Task: estimate the PBEsol result for a neutral Zr-on-Hf antisite in HfZrGe2As2 in P4mm (24-atom cell, from the pure elements).
Answer: formation energy -0.29 eV

Task: estimate the PBEsol result for MgZr4N5 in No. 87.
Answer: DOS within ~0.4 eV of E_F 0.223 states/eV per atom

Task: estimate the HSE06 result for the Va_Ru× defect in RuFeIr4 in No. 47 (36-atom cell, chemical potentials of the pure elements) (remark: doubtful: it includes the strain energy of another functional's geometry).
Answer: formation energy 2.50 eV

Task: estimate the HSEsol+SOC result for the (0001) surface of CoPt2Al4 in R-3m (6.8 Å film) (remark: doubtful).
Answer: work function 4.62 eV

Task: estimate the PBEsol+D3(BJ) result for the (001) surface of Se in Cmcm (11.3 Å film) (remark: doubtful).
Answer: DOS within ~0.2 eV of E_F 0.339 states/eV per atom

Task: estimate the r2SCAN result for the N_i× defect in Pt3Cu in No. 12 (periodic cell with 36 atoms).
Answer: largest atomic shift in the host crystal 0.274 Å

Q: What does r2SCAN give for Hf2TaNbC4 in R-3m?
A: The DOS within ~0.4 eV of E_F is 0.279 states/eV per atom.

Q: What does HSE03 give for a (11-20) slab of BeZn3S2Se2 in No. 160 (5.7 Å slab)?
A: The calculated band gap E_g is 3.07 eV.